Computed values

## LiNbOsSn (F-43m)
DFT-r2SCAN results
density: 10.70 g/cm³
energy above competing phases: -79 meV/atom
cohesive energy: 5.21 eV/atom

## Fe2MnN4Si (P222_1)
DFT-r2SCAN results
density: 4.88 g/cm³
energy above competing phases: 41 meV/atom
cohesive energy: 5.10 eV/atom
states at Fermi level: 0.10 per eV per atom

## Fe4Li3Se4 (Cmm2)
DFT-r2SCAN results
density: 4.75 g/cm³
energy above competing phases: 240 meV/atom
cohesive energy: 3.58 eV/atom
states at Fermi level: 0.11 per eV per atom

## AlZrSe3 (P21/c)
DFT-r2SCAN results
density: 4.42 g/cm³
cohesive energy: 4.63 eV/atom
states at Fermi level: 0.332 per eV per atom

## Sc5Sn3 (P6_3/mcm)
DFT-PBE results
density: 5.11 g/cm³
energy above competing phases: -100 meV/atom
cohesive energy: 4.45 eV/atom
states at Fermi level: 0.69 per eV per atom

## rubidium tetrafluoroaluminate (RbAlF4) (P4/mbm)
DFT-r2SCAN results
density: 3.81 g/cm³
cohesive energy: 4.96 eV/atom

## AgBaP7 (P2_1)
DFT-r2SCAN results
density: 3.32 g/cm³
energy above competing phases: 51 meV/atom
cohesive energy: 3.54 eV/atom

## lead hexaselenohypodiphosphate (Pb2P2Se6) (P2_1/c)
r2SCAN+rVV10 results
density: 6.06 g/cm³
energy above competing phases: -112 meV/atom
cohesive energy: 3.37 eV/atom
experimental value: density 6.13 g/cm³ (monoclinic, X-ray)

## Tl2ZnNiF6 (P4/mmm)
r2SCAN+U results
density: 7.77 g/cm³
energy above competing phases: 1 meV/atom

## AsRhTe (P2_13)
DFT-r2SCAN results
density: 8.50 g/cm³
cohesive energy: 4.08 eV/atom
experimental value: AsRhTe (pyrite-type derivative): density 8.66 g/cm³ (298 K, X-ray density)

## Be3N4W (Pmn2_1)
DFT-r2SCAN results
density: 6.23 g/cm³
energy above competing phases: -10 meV/atom
cohesive energy: 5.79 eV/atom

## Al3GeSm (I4mm)
DFT-r2SCAN results
density: 5.12 g/cm³
states at Fermi level: 0.27 per eV per atom

## Cr2Fe4O11Pb2 (R3)
r2SCAN+U results
density: 5.65 g/cm³
energy above competing phases: 69 meV/atom

## Cs2NiO3Rb (Amm2)
DFT-r2SCAN results
density: 4.62 g/cm³
energy above competing phases: 41 meV/atom
cohesive energy: 3.43 eV/atom

## cubic SrF2 (Fm-3m)
r2SCAN+rVV10 results
density: 4.36 g/cm³
energy above competing phases: -860 meV/atom
cohesive energy: 5.52 eV/atom
experimental value: density 4.24 g/cm³ (293 K), cohesive energy 5.29 eV per atom (fluorite)

## CrLaOSe2 (Pnma)
DFT-r2SCAN results
density: 6.21 g/cm³
energy above competing phases: -36 meV/atom
cohesive energy: 5.23 eV/atom